## beta1-Cu₃Al, uniaxial strain ∥ [111]: -0.75%
BLYP results
average volume per atom: 13.0 A^3/atom

## trigonal AlGa₃N₂As₂ (P3m1)
GGA-PBEsol results
average volume per atom: 16.6 A^3/atom